Ta2Nb3HfC6 (P3m1); MACE-MPA-0 (machine-learned potential) (remark: without LO-TO splitting); ω_max(Γ): 685 cm-1
TiRh2Al3 (P4/mmm), +1.5% biaxial strain in the (001) plane; PBEsol (remark: without LO-TO splitting); ω_max(Γ): 398 cm-1
K2AuCuS2 (C2/m); PBEsol (remark: without LO-TO splitting); ω_max(Γ): 407 cm-1
AlBP₂ (#156); r²SCAN (remark: without LO-TO splitting); ω_max(Γ): 701 cm-1
Cs₂GeHgSe₄ (#121); PET-OMAD-S (machine-learned potential) (remark: without LO-TO splitting); ω_max(Γ): 259 cm-1
InGa7Se6S2 (P3m1); MACE-MPA-0+D3(BJ) (machine-learned potential) (remark: without LO-TO splitting); ω_max(Γ): 308 cm-1
PdPtSc₂ (#225); PET-MAD-S 1.6 (machine-learned potential) (remark: without LO-TO splitting); ω_max(Γ): 240 cm-1
Mg₃S₃Se₂Zn₂ (#160), at a pressure of 2 GPa; r²SCAN (remark: without LO-TO splitting); ω_max(Γ): 402 cm-1
AuBa₂ClO₂ (#166); MACE-MPA-0 (machine-learned potential) (remark: without LO-TO splitting); ω_max(Γ): 508 cm-1
GeNi₂Ru₂Si₃Sr₂ (#5), +0.75% biaxial strain parallel to (001); PET-OMat-S (machine-learned potential) (remark: without LO-TO splitting); ω_max(Γ): 401 cm-1
In₄LuS₈Sc (#12), (010) in-plane biaxial strain of -3%, no out-of-plane cell relaxation; PET-OMAD-S (machine-learned potential) (remark: without LO-TO splitting); ω_max(Γ): 325 cm-1
AuPt (#166); r²SCAN (remark: without LO-TO splitting); ω_max(Γ): 168 cm-1